Simulation summary

MnPdLaGe2(100) (space group I-4m2, No. 119) (film 4.2 angstroms in thickness) was studied in hybrid DFT (HSE06), where its DOS near EF (about ±0.2 eV) equals 0.326 states/eV per atom, its near-EF spin polarization equals 56.86 % and its maximum local spin moment equals 4.213 Bohr magnetons.
ordered Cd0.5Zn0.5O (space group C2/m, No. 12) was studied in DFT-PBEsol, where its mean atomic volume equals 11.3 Å³/atom.
MnK2H6(110) (space group Fm-3m, No. 225) (film 8.6 angstroms in thickness) was studied in DFT-PBEsol, where its net magnetization equals 0.33 μB per atom.
The (11-20) surface of Ti2Fe3Sb2 (space group R3m) (6.3 Å film) was studied in DFT-PBEsol, where its surface energy equals 2.04 J/m2.